{"compound": "Mg3Hf3Zr", "space_group": "P63/m, hexagonal", "method": "r2SCAN", "lattice parameter a [angstrom]": 8.488, "length of lattice vector c [angstrom]": 4.967, "calculated density [g/cm³]": 7.496, "average nearest-neighbor distance ⟨dNN⟩ [angstrom]": 3.089, "shortest interatomic contact [angstrom]": 3.082}
{"compound": "BaInO3", "space_group": "Pm-3m, cubic", "system": "Al-for-In substitution, substitution level 1/7", "method": "r2SCAN", "lattice parameter a [angstrom]": 4.181, "average nearest-neighbor distance at the 6-coordinate dopant site [angstrom]": 1.912, "change in cell volume per atom [%]": -2.638}
{"compound": "L12 TiIr3", "system": "W-for-Ti substitution, substitution level 1/8", "method": "r2SCAN", "lattice parameter a [angstrom]": 3.853, "average nearest-neighbor distance at the 12-coordinate dopant site [angstrom]": 2.713, "change in cell volume per atom [%]": 0.165}
{"compound": "Hf2ZrSeTe5", "space_group": "P3m1, trigonal", "system": "Nb-for-Hf substitution (next to 6 Te), substitution level 1/8", "method": "r2SCAN+D3(BJ)", "lattice parameter a [angstrom]": 3.908, "length of lattice vector c [angstrom]": 20.05, "average nearest-neighbor distance at the 6-coordinate dopant site [angstrom]": 2.835, "change in cell volume per atom [%]": -1.350}
{"compound": "CoFe", "space_group": "P4mm, tetragonal", "system": "Al-for-Co substitution (site 3 of 4), substitution level 1/16", "method": "PBEsol", "lattice parameter a [angstrom]": 2.802, "length of lattice vector c [angstrom]": 11.23, "average nearest-neighbor distance at the 8-coordinate dopant site [angstrom]": 2.474, "change in cell volume per atom [%]": 0.429}
{"compound": "hexagonal yttrium disilicide", "system": "Ir-for-Si substitution, 6.25% Ir substitution", "method": "r2SCAN", "lattice parameter a [angstrom]": 4.055, "length of lattice vector c [angstrom]": 4.021, "average nearest-neighbor distance at the 3-coordinate dopant site [angstrom]": 2.293, "change in cell volume per atom [%]": -0.313}
{"compound": "NaAgC2", "space_group": "P4/mmm, tetragonal", "method": "r2SCAN", "lattice parameter a [angstrom]": 3.712, "length of lattice vector c [angstrom]": 5.306}
{"compound": "Ba2CuO3", "space_group": "Immm, orthorhombic", "system": "N-for-O substitution (next to 1 Cu), 16.7% N substitution", "method": "r2SCAN", "lattice parameter a [angstrom]": 3.838, "unit-cell parameter b [angstrom]": 4.107, "length of lattice vector c [angstrom]": 13.07, "mean dopant–nearest-neighbour distance [angstrom]": 1.854, "change in cell volume per atom [%]": 0.902}
{"compound": "A15 Cr3Ge", "system": "Zn-for-Cr substitution, substitution level 1/24", "method": "r2SCAN", "lattice parameter a [angstrom]": 4.560, "average nearest-neighbor distance at the 14-coordinate dopant site [angstrom]": 2.675, "change in cell volume per atom [%]": 0.921}
{"compound": "MgSc2SnO6", "space_group": "R3, rhombohedral", "method": "r2SCAN", "lattice parameter a [angstrom]": 5.294, "length of lattice vector c [angstrom]": 14.20}
{"compound": "Y2PtSi3", "space_group": "P6/mmm, hexagonal", "system": "Co-for-Pt substitution, substitution level 1/4", "method": "r2SCAN", "lattice parameter a [angstrom]": 8.060, "length of lattice vector c [angstrom]": 4.099, "average nearest-neighbor distance at the 3-coordinate dopant site [angstrom]": 2.226, "change in cell volume per atom [%]": -1.406}
{"compound": "Y8ZnAl2", "space_group": "P-1", "system": "La substituting for Y (next to 2 Al, 10 Y and 1 Zn), 1 in 24", "method": "r2SCAN", "lattice parameter a [angstrom]": 5.087, "unit-cell parameter b [angstrom]": 6.753, "length of lattice vector c [angstrom]": 9.610, "average nearest-neighbor distance at the 13-coordinate dopant site [angstrom]": 3.569, "change in cell volume per atom [%]": 0.551}
{"compound": "PtPd5", "space_group": "P-6m2", "system": "Fe substituting for Pd (site 2 of 3), 1 in 45", "method": "r2SCAN", "lattice parameter a [angstrom]": 2.745, "length of lattice vector c [angstrom]": 13.83, "average nearest-neighbor distance at the 12-coordinate dopant site [angstrom]": 2.731, "change in cell volume per atom [%]": -0.044}
{"compound": "PtPd3Se8", "space_group": "C2/m, monoclinic", "method": "r2SCAN+rVV10", "lattice parameter a [angstrom]": 9.909, "unit-cell parameter b [angstrom]": 7.493, "length of lattice vector c [angstrom]": 8.166}
{"compound": "cadmium(II) sulfide", "space_group": "Pmmn, orthorhombic", "system": "As-for-S substitution (site 1 of 2), substitution level 1/12", "method": "r2SCAN", "lattice parameter a [angstrom]": 4.178, "unit-cell parameter b [angstrom]": 12.96, "length of lattice vector c [angstrom]": 6.221, "average nearest-neighbor distance at the 4-coordinate dopant site [angstrom]": 2.583, "change in cell volume per atom [%]": 1.264}
{"compound": "Sr2Rh4CuSb3", "space_group": "C222, orthorhombic", "system": "Au-for-Rh substitution (site 1 of 3), substitution level 1/12", "method": "PBEsol", "lattice parameter a [angstrom]": 6.188, "unit-cell parameter b [angstrom]": 6.143, "length of lattice vector c [angstrom]": 10.85, "average nearest-neighbor distance at the 4-coordinate dopant site [angstrom]": 2.726, "change in cell volume per atom [%]": 1.136}
{"compound": "Ti6MoFe", "space_group": "Fmmm, orthorhombic", "method": "r2SCAN", "lattice parameter a [angstrom]": 6.164, "unit-cell parameter b [angstrom]": 6.167, "length of lattice vector c [angstrom]": 13.31, "calculated density [g/cm³]": 5.764, "average nearest-neighbor distance ⟨dNN⟩ [angstrom]": 2.683, "average distance from Fe to its 8 nearest neighbors [angstrom]": 2.621}
{"compound": "In2MnTeO8", "space_group": "Cmmm, orthorhombic", "method": "r2SCAN", "lattice parameter a [angstrom]": 6.568, "unit-cell parameter b [angstrom]": 6.905, "length of lattice vector c [angstrom]": 6.194}
{"compound": "Bi3SbSe3Te3", "space_group": "Cm, monoclinic", "system": "Sn-for-Bi substitution (site 1 of 3), substitution level 1/12", "method": "r2SCAN+D3(BJ)", "lattice parameter a [angstrom]": 7.314, "unit-cell parameter b [angstrom]": 4.230, "length of lattice vector c [angstrom]": 20.22, "average nearest-neighbor distance at the 6-coordinate dopant site [angstrom]": 3.028, "change in cell volume per atom [%]": -1.046}
{"compound": "Na2Li2PbSb2", "system": "(10-11) film, about 8 Å thick (on the ordered crystal's own axes)", "method": "PBEsol", "lattice parameter a [angstrom]": 4.920, "unit-cell parameter b [angstrom]": 17.11, "average nearest-neighbor distance ⟨dNN⟩ [angstrom]": 2.853, "distance between the outermost atomic planes [angstrom]": 6.422}
{"compound": "CsHgBrI2", "space_group": "P21/m, monoclinic", "method": "r2SCAN", "lattice parameter a [angstrom]": 8.333, "unit-cell parameter b [angstrom]": 6.916, "length of lattice vector c [angstrom]": 8.538, "calculated density [g/cm³]": 4.731, "average nearest-neighbor distance ⟨dNN⟩ [angstrom]": 2.876, "angle between the a and c axes of the conventional cell [deg]": 107.8}
{"compound": "Bi2Sb2S3", "space_group": "R-3m, rhombohedral", "system": "Sn-for-Sb substitution, substitution level 1/8", "method": "r2SCAN+D3(BJ)", "lattice parameter a [angstrom]": 4.118, "length of lattice vector c [angstrom]": 39.38, "average nearest-neighbor distance at the 3-coordinate dopant site [angstrom]": 2.835, "change in cell volume per atom [%]": -0.269}
{"compound": "MgLa2IrO6", "system": "(010) film, about 8 Å thick", "method": "PBEsol", "lattice parameter a [angstrom]": 5.533, "unit-cell parameter b [angstrom]": 7.861, "average nearest-neighbor distance ⟨dNN⟩ [angstrom]": 2.050, "distance between the outermost atomic planes [angstrom]": 7.597}
{"compound": "Cs2PdCuCl6", "space_group": "I4/mmm", "system": "Br substituting for Cl (next to 1 Cu), 1 in 24", "method": "r2SCAN", "lattice parameter a [angstrom]": 7.141, "length of lattice vector c [angstrom]": 10.12, "mean dopant–nearest-neighbour distance [angstrom]": 2.388, "change in cell volume per atom [%]": 0.652}
{"compound": "MgCoZn12", "space_group": "C2/m, monoclinic", "method": "r2SCAN", "lattice parameter a [angstrom]": 10.70, "unit-cell parameter b [angstrom]": 7.156, "length of lattice vector c [angstrom]": 5.354}
{"compound": "CoAg3Cu4", "space_group": "R3m", "method": "PBEsol", "lattice parameter a [angstrom]": 2.679, "length of lattice vector c [angstrom]": 51.69}
{"compound": "Mg2SnSiP4", "space_group": "I-4, tetragonal", "system": "Ge-for-Sn substitution, substitution level 1/8", "method": "r2SCAN", "lattice parameter a [angstrom]": 5.793, "length of lattice vector c [angstrom]": 10.83, "average nearest-neighbor distance at the 4-coordinate dopant site [angstrom]": 2.356, "change in cell volume per atom [%]": -0.796}
{"compound": "Al7P3As4", "space_group": "P1", "system": "Sb substituting for As (site 4 of 4), 1 in 8", "method": "r2SCAN", "lattice parameter a [angstrom]": 3.978, "unit-cell parameter b [angstrom]": 6.885, "length of lattice vector c [angstrom]": 11.92, "average nearest-neighbor distance at the 4-coordinate dopant site [angstrom]": 2.602, "change in cell volume per atom [%]": 1.873}
{"compound": "beryllium telluride", "space_group": "P42/mnm, tetragonal", "system": "Bi-for-Te substitution, substitution level 1/16", "method": "r2SCAN", "lattice parameter a [angstrom]": 6.872, "length of lattice vector c [angstrom]": 4.033, "average nearest-neighbor distance at the 4-coordinate dopant site [angstrom]": 2.505, "change in cell volume per atom [%]": 0.201}
{"compound": "L12 Pt3Al", "system": "Bi-for-Al substitution, substitution level 1/8", "method": "r2SCAN", "lattice parameter a [angstrom]": 3.920, "average nearest-neighbor distance at the 12-coordinate dopant site [angstrom]": 2.863, "change in cell volume per atom [%]": 2.367}
{"compound": "Ba5Ga2Bi5", "space_group": "C2/m, monoclinic", "method": "r2SCAN", "lattice parameter a [angstrom]": 17.78, "unit-cell parameter b [angstrom]": 4.793, "length of lattice vector c [angstrom]": 13.26, "calculated density [g/cm³]": 6.828, "average nearest-neighbor distance ⟨dNN⟩ [angstrom]": 3.140, "angle between the a and c axes of the conventional cell [deg]": 126.3}
{"compound": "Mo2SeTe3", "space_group": "P2/m", "method": "r2SCAN+rVV10", "lattice parameter a [angstrom]": 6.023, "unit-cell parameter b [angstrom]": 3.481, "length of lattice vector c [angstrom]": 13.99, "calculated density [g/cm³]": 7.402, "average nearest-neighbor distance ⟨dNN⟩ [angstrom]": 2.626, "angle between the a and c axes of the conventional cell [deg]": 91.01}